DFT results

Compound & Space group & Method & V/N [Å³/atom] \\
\hline
Cd$_2$Hg$_4$SeS$_5$ & Cm, monoclinic & Stillinger-Weber (force field) & 25.5 \\